Compound & Space group & Method & Energy of formation [eV per atom] \\
\hline
Cd$_3$V$_2$O$_8$ & Cmce & HSE06 & -1.9 \\
Hf$_4$CoGa & P4/mcc & PBEsol & -0.4 \\
BiHg$_2$I$_2$ & P2$_1$/c & r2SCAN+rVV10 & -0.2 \\
CrAsSe3 & C2/m & r2SCAN+rVV10 & -0.4 \\
NaGdPd$_2$F$_8$ & I422 & r²SCAN & -2.7 \\
Ba2HfO4 & I4/mmm & HSE06 & -3.2 \\
Zn$_3$In$_2$O$_6$ & P1 & HSE06 & -1.5 \\
Zn$_2$PbGeAs$_4$ & I-4 & r²SCAN & -0.2 \\
LiBa$_2$In$_7$ & P-4m2 & r2SCAN+rVV10 & -0.5 \\
Sr$_4$RhPt & C2/c & r²SCAN & -0.5 \\
Sc$_8$CoCu$_2$ & C2/m & r²SCAN & -0.2 \\
CuGa$_2$AsSe$_2$ & I-4m2 & HSE06 & -0.6 \\
pyrite-type PdN2 & Pa-3 & r²SCAN & 0.4 \\
La2CoSn4 & Amm2 & r²SCAN & -0.6 \\
Sr$_3$LaNb$_3$O$_{12}$ & R3 & r2SCAN+rVV10 & -3.3 \\
Ca$_2$Rh$_3$Sb & R-3m & r²SCAN & -0.7 \\